1. wurtzite-phase AlN(0001) layer between two platinum (111) contacts held at the same potential, 8 cation planes thick, fcc Pt strained to fit the film, abrupt single-domain model, with 1/3 N removed for each outermost cation at its top interface, polarized toward the top interface: r2SCAN+rVV10 (remark: not checked against measurements; an electrode reconstructed) out-of-plane polarization in the film's middle as a share of the bulk's 96 %
2. wurtzite-phase Al₀.₆₇Sc₀.₃₃N(0001) layer between two platinum (111) contacts held at the same potential, 8 cation planes thick, ordered alloy with zigzag chains of the rarer cation, fcc Pt strained to fit the film, single domain, with 1/3 O added for each outermost cation at its top interface, polarized away from the top interface: r2SCAN+rVV10 (remark: not checked against measurements; an interface reacted) out-of-plane polarization in the film's middle as a share of the bulk's 104 %